Computed values

We ran HISS on a Ga vacancy near the interface between Al2SiO5 and GaN(0001) (6.1 Å deep in GaN from interface 1, the Ga-polar (0001) face of GaN in contact with Al2SiO5, 4-fold N coordinated) (remark: one site in one model; the same calculation in HSE06 missed its lab check) and found that its defect transition level (0/-1) above EV of GaN is 1.68 eV, its defect transition level (-1/-2) above EV of GaN is 2.29 eV and its defect transition level (-2/-3) above EV of GaN is 2.74 eV.
We ran HISS on F on N's site with added H near the interface of SiO2 on the polar faces of GaN (3.2 Å into the GaN from interface 1, the Ga face, (0001), of GaN against SiO2) (remark: one site in one model; a metastable level in HSE06; its depth differs with its charge; the same calculation in HSE06 missed its lab check) and found that its defect transition level (+2/+1) above EV of GaN is 0.42 eV.